Within GFN1-xTB (tight binding), Ga₃Al₂As₃P₂ (Cm, No. 8) ([001]–[010] shear strain: +2.25%) is found to have an energy relative to the unstrained cell of 1.493 meV/atom and a shear stress of 0.953 GPa. Within DFT (r2SCAN), Rb₂SeBr₄ (I4/mmm, No. 139) is found to have a lowest optical phonon at the zone centre (negative if imaginary) of 27.24 cm⁻¹, a mean electronic relative permittivity of 3.188, a long-wavelength refractive index (mean over directions) of 1.786 and a birefringence (extraordinary less ordinary index) of -0.370. Within LDA+SOC, Zr₃TaC (Pm3̄m, No. 221) (at the lattice parameters of Ti₃TaC) is found to have a density of states within about 0.2 eV of the Fermi level of 0.661 states/eV per atom. SrGa₂H₂ (P3̄m1, No. 164) was studied in PET-OMAD-S (machine-learned potential), where its elastic constant C44 equals 41.35 GPa, its Poisson's ratio (Hill average) equals 0.180, its longitudinal speed of sound in a polycrystal equals 4.342 km/s, its transverse speed of sound in a polycrystal equals 2.713 km/s and its elastic Debye temperature equals 360.9 K.